Calculated properties

Ti3Pt3Ge2Si in I-4m2
functional: r²SCAN
unit cell dimension a: 4.185 Å
cell length c: 17.77 Å
calculated density: 9.626 g/cm^3
mean nearest-neighbour distance: 2.555 Å

Zn₂SnGeN₄ in I4̄
functional: PET-MAD-S 1.6 (machine-learned potential)
formation energy: -0.24 eV atom⁻¹